Computed values

wurtzite CoO(0001) with 5.7 bridging OH per nm² (a model of native cobalt oxide), reaction O-H* + Ru(tmm)(CO)3 → O-Ru(CO)3(tmm·H)* (Ru(tmm)(CO)3 = tricarbonyl(trimethylenemethane)ruthenium) at a full inhibitor layer of 3-hexyne (bound by hexyne + H* → C6H11*; 2.8 per nm²), less one molecule per cell,, A = 1.40 nm² per cell by r²SCAN+rVV10 => reacting H-C distance at the transition state 1.30 Å, reacting Ru-O distance at the transition state 2.14 Å, reacting O-H distance at the transition state 1.36 Å, reacting Ru-C distance at the transition state 3.20 Å
bare Ru(0001), reaction Ru(acac)3 → C15H20O6Ru* + H* (by C-H scission; Ru(acac)3 = tris(acetylacetonato)ruthenium) at a full inhibitor layer of (dimethylamino)trimethylsilane (bound by SiMe3(NMe2) → SiC5H14N* + ½ H2; 1.9 per nm²), 1.57 nm² cell, gas at 10 Pa by transition-state theory on optB88-vdW//r²SCAN+rVV10 (remark: not checked against measurements; an unconfirmed saddle; assumes that the H is carried off; the inhibitors move aside, over an unknown barrier; with estimated vibrations) => log10(net TOF / s⁻¹) at 150 °C, without competing reactions -2.5, log10(net TOF / s⁻¹) at 250 °C, without competing reactions -3.3, log10(net TOF / s⁻¹) at 350 °C, without competing reactions -3.8
bare W(110) slab, MoO2Br2 adsorbed on a full inhibitor layer of butanethiol (bound by BuSH → C4H9S* + ½ H2; 6.1 per nm²), A = 1.48 nm² per cell by transition-state theory on r²SCAN+rVV10 (remark: not checked against measurements; the adsorbed precursor is ionized, so this holds only at about one per cell; with estimated vibrations) => Arrhenius activation energy for molecular desorption (400 °C) 0.65 eV, log10 of the attempt frequency for molecular desorption in s⁻¹ at 400 °C 17.0, log10 of the molecular desorption rate constant in s⁻¹ at 250 °C 10.7, log10 of the molecular desorption rate constant in s⁻¹ at 400 °C 12.1, log10 of the molecular desorption rate constant in s⁻¹ at 550 °C 13.0
a-SiO2 slab with 4.1 surface OH per nm², reaction [C4H12NSi]* + RuCpEt(CO)2 → [C4H12NSi]Ru(C5H5)Et(CO)* + CO (RuCpEt(CO)2 = dicarbonyl(cyclopentadienyl)(ethyl)ruthenium) at a full inhibitor layer of bis(dimethylamino)dimethylsilane (bound by SiMe2(NMe2)2 + H* → SiC4H12N* + C2H7N; 2.1 per nm²), less one molecule per cell,, 1.45 nm² slab cell, gas phase at 10 Pa by transition-state theory on HSE06-D3(BJ)//r²SCAN+rVV10 (remark: not checked against measurements; an unconfirmed saddle; one patch of a glass that a learned potential made; the reference layer relaxed to a lower form; the slab has a lower form; with estimated vibrations) => log10(net TOF / s⁻¹) at 150 °C, without competing reactions -23.2, log10(net TOF / s⁻¹) at 250 °C, without competing reactions -19.0, log10(net TOF / s⁻¹) at 350 °C, without competing reactions -16.1
a-HfO2 slab with 6.7 surface OH per nm², reaction C2H5S* + H2O → EtSH + OH* at a full inhibitor layer of ethanethiol (bound by EtSH + OH* → C2H5S* + H2O; 3.3 per nm²), A = 1.19 nm² per cell by HSE06-D3(BJ)//r²SCAN+rVV10 (remark: r2SCAN+rVV10 missed its lab check on layers' densities and losses; one patch of a glass that a learned potential made; the reference surface relaxed to a lower form; the saddle may be that of another motion) => activation barrier from the adsorbed state 0.69 eV, transition-state energy referenced to the reactants at infinite separation 0.08 eV
hydroxylated (0001) surface of hexagonal La2O3 with 10.0 OH groups per nm², tricarbonyl(trimethylenemethane)ruthenium adsorbed on a full inhibitor layer of aniline (bound by aniline + OH* → C6H6N* + H2O; 3.3 per nm²), 1.20 nm² slab cell, gas phase at 10 Pa by transition-state theory on rev-vdW-DF2//r²SCAN+rVV10 (remark: not checked against measurements; the slab has a lower form; the surface has many forms, and lower ones may exist; with estimated vibrations) => log10 of the equilibrium site occupancy (fraction of sites) by the intact molecule at 250 °C, neglecting reactions -8.4
a-Al2O3 slab with 7.2 surface OH per nm², MoO2Cl2 adsorbed on a full inhibitor layer of butylsilane (bound by SiH3(nBu) + H* → SiC4H11* + H2; 2.7 per nm²), A = 1.11 nm² per cell by rev-vdW-DF2//r²SCAN+rVV10 (remark: not checked against measurements; one patch of a glass that a learned potential made; the slab has a lower form) => non-dissociative adsorption energy (negative if bound) -0.62 eV
bare Si-Co-Si-terminated CoSi2(111) surface, reaction MoCl5 → MoCl4* + Cl* at a full inhibitor layer of aniline (bound by aniline → C6H6N* + H*; 3.6 per nm²), less one molecule per cell,, 1.10 nm² slab cell, gas phase at 10 Pa by transition-state theory on r²SCAN+rVV10 (remark: not checked against measurements; from a constrained structure, not a true saddle; with estimated vibrations) => Arrhenius activation energy of the reaction from the adsorbed state at 400 °C 0.70 eV, log10(A / s⁻¹) for the reaction from the adsorbed state at 400 °C 13.2, lg(k/s⁻¹) for the reaction starting from the adsorbed state, 400 °C 7.9, log10 of the backward rate constant (s⁻¹) at 400 °C 1.5, log10 of the reaction probability at 400 °C 0.0
O-bound bis(tert-butylimido)(dimethylamido)molybdenum fragment from the reaction of Mo(NtBu)2(NMe2)2 with surface O-H (byproduct HNMe2) on amorphous TiO2 having 4.1 OH per nm², reaction Mo(NtBu)2(NMe2)* + H2 → MoH(NtBu)(NHtBu)(NMe2)* (with further changes of bonds), 1.46 nm² slab cell, gas phase at 10 Pa by transition-state theory on rev-vdW-DF2//r²SCAN+rVV10 (remark: not checked against measurements; one patch of a glass that a learned potential made; other bonds change too; the precursor's own reaction is doubtful; with estimated vibrations) => lg(k/s⁻¹) for the reaction starting from the adsorbed state, 250 °C 5.5
Ge(100)-(2×1):H with one H per dimer atom, reaction Ge-H* + MoCl5 → Ge-MoCl4* + HCl, 1.28 nm² slab cell, gas phase at 10 Pa by transition-state theory on optB88-vdW//r²SCAN+rVV10 (remark: not checked against measurements) => Ea for desorption of the gaseous product (Arrhenius, 250 °C) 0.17 eV, log10 k in s⁻¹ for the product desorption step at 250 °C 12.9
OH-terminated a-MoO3 (4.1 OH/nm²) as a model for molybdenum native oxide, reaction Ru(tmm)(CO)3 → Ru(tmm)(CO)2* + CO (Ru(tmm)(CO)3 = tricarbonyl(trimethylenemethane)ruthenium) at a full inhibitor layer of (dimethylamino)trimethylsilane (bound by SiMe3(NMe2) + H* → SiC3H9* + C2H7N; 2.7 per nm²), less one molecule per cell,, A = 1.46 nm² per cell by HSE06-D3(BJ)//r²SCAN+rVV10 (remark: not checked against measurements; from a constrained structure, not a true saddle; one patch of a glass that a learned potential made) => ΔE‡ shift of the TS level by the inhibitor (inhibited − uninhibited, best site on each) 0.28 eV
bare Cu(110) slab, reaction HfCl4 → HfCl3* + Cl* at a full inhibitor layer of aniline (bound by aniline → C6H6N* + ½ H2; 3.7 per nm²), 1.08 nm² slab cell, gas phase at 10 Pa by transition-state theory on r²SCAN+rVV10 (remark: not checked against measurements; from a constrained structure, not a true saddle; the inhibitors move aside, over an unknown barrier; with estimated vibrations) => Arrhenius activation energy of the reaction from the adsorbed state at 250 °C 0.85 eV, log10(A / s⁻¹) for the reaction from the adsorbed state at 250 °C 13.1, lg(k/s⁻¹) for the reaction starting from the adsorbed state, 250 °C 4.9, log10 of the backward rate constant (s⁻¹) at 250 °C 5.2, lg(rf / s⁻¹) per site, reverse reaction excluded, T = 250 °C -2.3
hydroxylated monoclinic ZrO2(-111), with 4.5 bridging OH per nm², carrying the product of O-H* + Mo(NtBu)2(NMe2)2 → O-Mo(NtBu)2(NMe2)* + HNMe2, reaction Mo(NtBu)2(NMe2)* + H2 → MoH(NtBu)(NHtBu)(NMe2)*, A = 1.33 nm² per cell by r²SCAN+rVV10 => dTS(H–N) of the bond formed in the reaction 1.33 Å, dTS(Mo–H) of the bond formed in the reaction 1.83 Å, transition-state distance of the cleaved H-H bond 1.08 Å, TS imaginary frequency (lower bound) 1268 cm-1
bare TiN(100), reaction GaMe3 → C3H8Ga* + H* (by C-H scission, on the surface's metal atoms; GaMe3 = trimethylgallium) at a full inhibitor layer of aniline (bound by aniline → C6H6N* + ½ H2; 4.5 per nm²), 1.78 nm² cell, gas at 10 Pa by transition-state theory on optB88-vdW//r²SCAN+rVV10 (remark: not checked against measurements; from a constrained structure, not a true saddle; other bonds change too; with estimated vibrations) => log10 of the backward rate constant (s⁻¹) at 250 °C 12.3
amorphous Si2N2O with 1.7 NH2, 3.4 OH and 3.4 NH per nm², reaction O-H* + Hf(MeCp)2Me(OMe) → O-Hf(MeCp)2Me* + MeOH (Hf(MeCp)2Me(OMe) = methoxo(methyl)bis(methylcyclopentadienyl)hafnium), 1.18 nm² cell by HSE06-D3(BJ)//r²SCAN+rVV10 (remark: r2SCAN+rVV10 missed its lab check on barriers; its edge-sharing tetrahedra may be unusually reactive; one patch of a glass that a learned potential made; the slab has a lower form) => activation barrier from the adsorbed state 0.68 eV, transition-state energy referenced to the reactants at infinite separation -0.61 eV
a-Ta2O5 with 4.7 OH nm⁻², bearing O-Ru(C5H5)(CO)2* from O-H* + CpRu(CO)2Et → O-Ru(C5H5)(CO)2* + C2H6, reaction Ru(C5H5)(CO)2* + H2 → RuH(CO)2* + CpH, A = 1.27 nm² per cell by HSE06-D3(BJ)//r²SCAN+rVV10 (remark: not checked against measurements; one patch of a glass that a learned potential made; other bonds change too; the gaseous product is hardly bound there; the slab has a lower form) => reaction energy from the separated reactants to the adsorbed products 1.07 eV
model native oxide of W: a-WO3, 4.1 OH nm⁻², reaction C6H11O* + H2 → C6H12O + H* at a full inhibitor layer of 3-hexyne (bound by hexyne + H* → C6H11*; 2.7 per nm²), A = 1.46 nm² per cell by HSE06-D3(BJ)//r²SCAN+rVV10 (remark: r2SCAN+rVV10 missed its lab check on layers' densities and losses; one patch of a glass that a learned potential made) => activation barrier from the adsorbed state 2.25 eV, transition-state energy referenced to the reactants at infinite separation 2.21 eV, reaction energy from the separated reactants to the adsorbed products 0.86 eV, reaction energy from the separated reactants to the separated products 1.43 eV, byproduct desorption energy, E_des 0.57 eV
bare cubic TaN(100), distorted, reaction Ru(chd)(CO)3 → C9H7O3Ru* + H* (by C-H scission, on the surface's metal atoms; Ru(chd)(CO)3 = tricarbonyl(1,3-cyclohexadiene)ruthenium), 1.54 nm² cell by r²SCAN+rVV10 (remark: this method missed its lab check on barriers; a structure isn't fully relaxed; other bonds change too; the ideal slab's distortion is peculiar to this cell) => activation barrier from the adsorbed state 1.38 eV, transition-state energy referenced to the reactants at infinite separation -1.90 eV
Si(100)-(2×1), with one H on each dimer atom, carrying the product of Si-H* + Mo(NMe2)4 → Si-Mo(NMe2)3* + HNMe2, reaction Mo(NMe2)3* + H2 → MoH(NMe2)2* + HNMe2, 1.18 nm² slab cell, gas phase at 10 Pa by transition-state theory on rev-vdW-DF2//r²SCAN+rVV10 (remark: not checked against measurements; a lower path may exist; the precursor's own reaction is doubtful) => Arrhenius activation energy of the reaction from the adsorbed state at 250 °C 1.08 eV, lg(k/s⁻¹) for the reaction starting from the adsorbed state, 250 °C 3.4, log10 of the backward rate constant (s⁻¹) at 250 °C 9.0, log10 of the reaction probability at 250 °C -11.1
disordered RuO2 layer on Ru(0001), with 3.8 OH per nm² (a model of ruthenium's native oxide), carrying the product of O-H* + RuO4 → O-RuO3(OH)*, reaction RuO3(OH)* + H2 → (RuO3(OH)·H2)* (with its H-H bond parted), 1.57 nm² cell by r²SCAN+rVV10 (remark: not checked against measurements; one patch of a glass that a learned potential made; the reference surface relaxed to a lower form; the surface rearranged as it relaxed) => activation barrier from the adsorbed state 0.99 eV, transition-state energy referenced to the reactants at infinite separation 0.85 eV, reaction energy from the separated reactants to the adsorbed products -2.09 eV
H-passivated 4H-SiC(0001) with one H atom per top-layer Si, reaction Si-H* + Hf(MeCp)2Me(OMe) → Si-Hf(MeCp)2(OMe)* + CH4 (Hf(MeCp)2Me(OMe) = methoxo(methyl)bis(methylcyclopentadienyl)hafnium), A = 0.98 nm² per cell by r²SCAN+rVV10 (remark: not checked against measurements; on the hexagonally stacked one of this polytype's two terraces) => reaction energy from the separated reactants to the adsorbed products 0.12 eV, reaction energy from the separated reactants to the separated products 0.31 eV, byproduct desorption energy, E_des 0.19 eV
bare Mo(110) slab, MoO2Cl2 adsorbed on a full inhibitor layer of benzoic acid (bound by PhCOOH → C7H5O2* + ½ H2; 2.0 per nm²), less one molecule per cell,, A = 1.54 nm² per cell by r²SCAN+rVV10 => shortest distance from the molecule's O to the surface's Mo 2.04 Å, nearest molecule-to-surface Mo-Mo distance 2.29 Å, precursor Mo height above the top non-hydrogen atom of the undisturbed layer -0.5 Å, sum of the Bader net atomic charges over the adsorbed molecule -2.51 e
amorphous Si3N4 with 4.3 F and 4.3 NH per nm², reaction Mo(PhEt)2 → Mo(PhEt)* + PhEt (Mo(PhEt)2 = bis(ethylbenzene)molybdenum), 1.16 nm² cell by optB88-vdW//r²SCAN+rVV10 (remark: r2SCAN+rVV10 missed its lab check on barriers; a lower path may exist; a structure isn't fully relaxed; from a constrained structure, not a true saddle; its edge-sharing tetrahedra may be unusually reactive; one patch of a glass that a learned potential made; the slab has a lower form) => transition-state energy referenced to the reactants at infinite separation 0.79 eV
hydroxylated wurtzite ZnO(0001), with 5.6 bridging OH per nm², HfCl4 adsorbed on a full inhibitor layer of aniline (bound by aniline + OH* → C6H6N* + H2O; 4.9 per nm²), less one molecule per cell,, 1.44 nm² cell by optB88-vdW//r²SCAN+rVV10 (remark: not checked against measurements; the polar slab has an unscreened field) => non-dissociative adsorption energy (negative if bound) -0.72 eV